Task: estimate the HSE06 ΔSCF on r2SCAN geometries result for an O atom (neighbours In at 2.13 Å (which has 6 O), In at 2.13 Å (6 O), In at 2.14 Å (5 O), In at 2.45 Å (6 O)) in amorphous indium-gallium oxide (2:1 In:Ga) (quenched structure 7, no defects) (remark: not checked against measurements; a learned potential made the glass).
Answer: core-level O 1s binding-energy shift (relative to its element's mean in the defect-free film) -0.06 eV

Q: What does r2SCAN ΔSCF on r2SCAN+rVV10 geometries give for a surface Hf atom (bonded to 6 O, and to C of the adsorbate; 1.6 Å below the adsorbate-free surface's top heavy atom) beside the adsorbed product of the step O-H* + AlMe3 → O-AlMe2* + CH4 on HfO2(-111) (monoclinic, hydroxylated, 2.3 terminal OH nm⁻² + 2.3 bridging OH nm⁻²) (coverage = 0.76/nm2) (remark: its lab check passed, but had no case like this; the product may have lower forms; less sure for a transition metal in a compound)?
A: The core-level Hf 4f7/2 binding-energy shift (relative to the substrate's own line) is 0.23 eV, the initial-state part of the Hf 4f7/2 shift (relative to the substrate's own line) is 0.18 eV and the final-state (screening) part of the Hf 4f7/2 shift (relative to the substrate's own line) is 0.05 eV.

Task: estimate the DFT-PBEsol result for the band of the skeletal bend at N bonded to two C and two Ru (mixed with the rock of CH3 bonded to N; the higher in wavenumber of 2 such; one mode per cell) at the reacting site after the step Ta(NMe2)5 → Ta(NMe2)4* + NMe2* on Ru(0001) (clean) (in-plane cell area of 1.0 nm²) (remark: such values missed their lab check in r2SCAN+rVV10; another conformer than in r2SCAN+rVV10; the product may have lower forms).
Answer: harmonic wavenumber 513 cm-1

Q: What does PBEsol on r2SCAN geometries give for solute Pt atoms in Mo2C in Pbcn, orthorhombic (rich limits from the elemental reference phases or the onset of spontaneous vacancy formation, neglecting secondary compound phases) (remark: the same calculation in r2SCAN missed its lab check)?
A: The equilibrium activation energy of diffusion by Mo vacancies, from its most stable site (Mo-rich) is 5.32 eV and the equilibrium activation energy of diffusion by Mo vacancies, from its most stable site (C-rich) is 5.02 eV.